Simulation summary

binary-encounter-Bethe (BEB) theory on Hartree-Fock orbitals with an ωB97M-V threshold gives gaseous dmap (name: 1-dimethylamino-2-propoxyl radical) a maximum total electron-impact ionization cross section of 16.1 Å². binary-encounter-Bethe (BEB) theory on Hartree-Fock orbitals with an ωB97M-V threshold predicts that gaseous SiMe(OSiH3) (name: methyl(siloxo)silicon) (remark: not checked against measurements) has a maximum total electron-impact ionization cross section of 11.5 Å² and an electron energy at which the ionization cross section peaks of 68 eV.